First-principles data

Within r²SCANh, MgZnS2 (P-4m2) is found to have a static relative permittivity of 7.3.